YSc<sub>2</sub>N<sub>3</sub> in Cmcm, No. 63, -2.25% [010] uniaxial strain by PET-OMat-S (machine-learned potential) => energy relative to the unstrained cell 2.211 meV/atom, uniaxial stress, positive in tension -1.888 GPa